Calculated properties

HSE run on hexagonal Nb₂ZnAl₃ [No. 194], (101̄0) surface, 8.9 Å slab finished: density of states within about 0.2 eV of the Fermi energy = 0.350 states/eV per atom
r²SCAN run on tetragonal CoAgCu₄ [No. 99], (110) surface, 7.3 Å slab finished: density of states within about 0.2 eV of the Fermi energy = 0.415 states/eV per atom, maximum site-projected spin moment = 2.010 μB
r²SCAN run on hexagonal ordered Ti₂CGe₀.₅Sn₀.₅ [No. 187], (112̄0) surface, 6.2 Å slab finished: density of states within about 0.2 eV of the Fermi energy = 0.678 states/eV per atom
DFT-LDA run on TiCoAl [Cmcm] finished: density of states within about 0.2 eV of the Fermi energy = 0.752 states/eV per atom
r²SCAN run on tetragonal MgLaRhSi₂ [No. 119], (100) surface, 4.1 Å slab finished: density of states within about 0.2 eV of the Fermi energy = 0.628 states/eV per atom
r²SCAN run on BaLaAu2Sn2 [P-3m1], (11-20) surface, 4.8 Å film finished: density of states within about 0.2 eV of the Fermi energy = 0.786 states/eV per atom
r²SCAN run on Ir2RhAl8 [Immm], (001) surface, 11.4 Å film finished: density of states within about 0.2 eV of the Fermi energy = 0.306 states/eV per atom
DFT-LDA run on monoclinic CoCuAl [No. 11] finished: density of states within about 0.2 eV of the Fermi energy = 0.983 states/eV per atom, spin polarization around the Fermi energy = -58.03 %, maximum site-projected spin moment = 1.240 μB
HSE run on IrSn₂, (311) film, thickness ~8 Å, Pb replacing the outermost Sn atoms finished: density of states within about 0.2 eV of the Fermi energy = 0.496 states/eV per atom
GGA-PBEsol run on tetragonal TiTa₂NbC₄ [No. 119], (100) surface, 8.8 Å slab finished: density of states within about 0.2 eV of the Fermi energy = 0.271 states/eV per atom
r²SCAN+SOC run on hexagonal Ti₄SiC₂Sb [No. 187] finished: density of states within about 0.2 eV of the Fermi energy = 0.493 states/eV per atom
r²SCAN run on tetragonal YbAg₂Si₂ [No. 139], (100) surface, 6.2 Å slab (remark: doubtful) finished: density of states within about 0.2 eV of the Fermi energy = 1.688 states/eV per atom